Simulation summary

According to RPBE//r2SCAN+rVV10, a neutral Te atom on Si's site in hydrogen-passivated silicon (001) 2×1 surface at −1.5% strain parallel to the surface (slab model with a 2.29 nm² lateral cell) (remark: r2SCAN+rVV10 missed its lab check) has a segregation energy from the ninth atomic layer to the top atomic layer (negative if favourable) of -0.78 eV, a segregation energy from the ninth atomic layer to the second atomic layer (negative if favourable) of -0.30 eV, a segregation energy from the ninth atomic layer to the third atomic layer (between the dimer rows) (negative if favourable) of 0.02 eV, a segregation energy from the ninth atomic layer to the fourth atomic layer (between the dimer rows) (negative if favourable) of -0.07 eV, a segregation energy from the ninth atomic layer to the fourth atomic layer (under a dimer row) (negative if favourable) of 0.20 eV and a segregation energy from the ninth atomic layer to the sixth atomic layer (negative if favourable) of 0.01 eV. At the HSE06-D3(BJ)//r2SCAN+rVV10 level, a neutral S atom on Si's site in clean Si(001)-2×1 at an in-plane strain of −1.5% (slab model with a 2.29 nm² lateral cell) (remark: r2SCAN+rVV10 missed its lab check; its electronic state is in doubt; may include the trapping of the dopant's carrier) shows a segregation energy from the ninth atomic layer to the top atomic layer (negative if favourable) of -3.45 eV, a segregation energy from the ninth atomic layer to the second atomic layer (negative if favourable) of -1.55 eV, a segregation energy from the ninth atomic layer to the third atomic layer (between the dimer rows) (negative if favourable) of -0.31 eV, a segregation energy from the ninth atomic layer to the third atomic layer (under a dimer row) (negative if favourable) of -1.46 eV, a segregation energy from the ninth atomic layer to the fourth atomic layer (between the dimer rows) (negative if favourable) of -0.23 eV and a segregation energy from the ninth atomic layer to the sixth atomic layer (negative if favourable) of -0.23 eV.